MnCoGe₄ (manganese cobalt germanide) (#87); r2SCAN; density of states at the Fermi energy: 0.23 per eV per atom